Q: What does r2SCAN give for SrCaPd10 (space group Pmmm)?
A: The interband ε2 (3 eV) is 9.4 and the interband ε2 (5 eV) is 4.5.

Task: estimate the r2SCAN result for LaMg4In2 (space group #136).
Answer: interband ε2 (0.5 eV) 67, interband ε2 (0.75 eV) 40, interband ε2 (1 eV) 35, interband ε2 (1.25 eV) 35, interband ε2 (1.5 eV) 37 and interband ε2 (2 eV) 20

Q: What does r2SCAN give for Sc4Mg3Cu (space group #123)?
A: The interband ε2 (3 eV) is 7.4 and the interband ε2 (5 eV) is 8.0.

Task: estimate the r2SCAN result for SrLaNi2 (space group #38).
Answer: interband ε2 (0.5 eV) 61, interband ε2 (0.75 eV) 35, interband ε2 (1 eV) 27, interband ε2 (1.25 eV) 23, interband ε2 (1.5 eV) 20 and interband ε2 (2 eV) 17

Task: estimate the r2SCAN result for Ti4Co2Pt3 (space group #164).
Answer: interband ε2 (3 eV) 22 and interband ε2 (5 eV) 11

Q: What does r2SCAN give for Y4Au5In (space group P4/mmm)?
A: The interband ε2 (3 eV) is 7.2 and the interband ε2 (5 eV) is 7.1.

Q: What does r2SCAN give for BaAgAu3 (space group #63)?
A: The interband ε2 (0.5 eV) is 18, the interband ε2 (0.75 eV) is 22, the interband ε2 (1 eV) is 31, the interband ε2 (1.25 eV) is 35, the interband ε2 (1.5 eV) is 27 and the interband ε2 (2 eV) is 14.

Task: estimate the r2SCAN+rVV10 result for AuTe2S (space group #2).
Answer: interband ε2 (0.5 eV) 26, interband ε2 (0.75 eV) 21, interband ε2 (1 eV) 18, interband ε2 (1.25 eV) 16, interband ε2 (1.5 eV) 18 and interband ε2 (2 eV) 20